| formula | symmetry | method | volume [Å³/atom] |
|---|---|---|---|
| Os2TiSi | Fm-3m | r²SCAN | 13.5 |